Simulation summary

| crystal | symmetry | functional | result |
|---|---|---|---|
| RhBiO$_{3}$ | No. 62 | r2SCAN shifted to the HSE06 gap | n (E ∥ a, λ = 589 nm) 4.23; refractive index n$_{b}$ at 589 nm 3.64; index of refraction for c-polarized light (589 nm) 3.74 |
| PuAgCa$_{2}$O$_{6}$ | No. 12 | r2SCAN shifted to the HSE06 gap | refractive index at 589 nm at 43° to the c axis 2.14; refractive index for 589 nm light polarised at an angle of 43° to the b-axis 2.35; RI (589 nm, ⊥ bc plane) 2.35 |
| Pu$_{2}$ScCs$_{3}$Te$_{6}$ | No. 12 | r2SCAN+rVV10 shifted to the HSE06 gap | refractive index at 589 nm nearly normal to the ab plane 2.47; refractive index n$_{b}$ at 589 nm 2.81; refractive index at 589 nm in a direction 4° from the a axis 2.88 |
| C$_{14}$H$_{14}$Cl$_{2}$CuN$_{2}$O$_{2}$ | No. 2 | r2SCAN+rVV10 shifted to the HSE06 gap | refractive index for 589 nm light polarised at an angle of 37° to the b-axis 1.62; refractive index at 589 nm at 44° to the c axis 1.82; refractive index at 589 nm in a direction 33° from the a axis 1.90 |
| FeSr$_{3}$LiO$_{6}$ | No. 167 | r2SCAN+U shifted to the HSE06 gap | refractive index for 589 nm light polarised normal to the c axis 2.37; index of refraction for c-polarized light (589 nm) 2.41 |
| CsNBr | No. 164 | r2SCAN+rVV10 shifted to the HSE06 gap | refractive index for 589 nm light polarised normal to the c axis 1.56; index of refraction for c-polarized light (589 nm) 1.60 |
| BeBrF | No. 14 | r2SCAN+rVV10 shifted to the HSE06 gap | refractive index n$_{b}$ at 589 nm 1.57; RI (589 nm, ⊥ bc plane) 1.63; index of refraction for c-polarized light (589 nm) 1.74 |
| VCrO$_{4}$ | No. 4 | r2SCAN+U shifted to the HSE06 gap | refractive index n$_{b}$ at 589 nm 2.91; refractive index at 589 nm at 7° to the c axis 2.92; n(589 nm) nearly ⊥ bc 3.42 |
| ULa$_{2}$Cs$_{2}$S$_{6}$ | No. 12 | r2SCAN+rVV10 shifted to the HSE06 gap | refractive index at 589 nm normal to the ab plane 1.98; refractive index at 589 nm in a direction 6° from the a axis 2.12; refractive index for 589 nm light polarised at an angle of 6° to the b-axis 2.13 |
| Zn$_{6}$O$_{11}$B$_{3}$H | No. 161 | r2SCAN shifted to the HSE06 gap | refractive index for 589 nm light polarised normal to the c axis 1.65; index of refraction for c-polarized light (589 nm) 1.70 |
| Nb$_{2}$YO$_{5}$N | No. 1 | r2SCAN shifted to the HSE06 gap | refractive index for 589 nm light polarised at an angle of 28° to the b-axis 2.30; refractive index at 589 nm in a direction 37° from the a axis 2.40; refractive index at 589 nm at 27° to the c axis 2.52 |
| VPO$_{4}$F | No. 2 | r2SCAN+U shifted to the HSE06 gap | refractive index at 589 nm at 7° to the c axis 1.93; refractive index at 589 nm in a direction 5° from the a axis 2.02; index of refraction at 589 nm for light polarized almost perpendicular to the ac-plane 2.25 |
| Na5Li3Ti2S8 | C2/c | r2SCAN shifted to the HSE06 gap | refractive index at 589 nm at 23° to the c axis 2.21; refractive index n$_{b}$ at 589 nm 2.23; refractive index at 589 nm in a direction 66° from the a axis 2.27 |
| Ca$_{2}$Cs$_{3}$Br$_{7}$ | No. 139 | r2SCAN+rVV10 shifted to the HSE06 gap | refractive index for 589 nm light polarised normal to the c axis 1.73; index of refraction for c-polarized light (589 nm) 1.74 |
| BaSrMgP2 | Cmc21 | r2SCAN+rVV10 shifted to the HSE06 gap | n (E ∥ a, λ = 589 nm) 3.25; refractive index n$_{b}$ at 589 nm 3.12; index of refraction for c-polarized light (589 nm) 3.23 |
| MnLaTl$_{2}$Br$_{8}$ | No. 2 | r2SCAN+U+rVV10 shifted to the HSE06 gap | refractive index for 589 nm light polarised at an angle of 26° to the b-axis 1.98; refractive index at 589 nm in a direction 37° from the a axis 1.94; refractive index at 589 nm at 11° to the c axis 2.07 |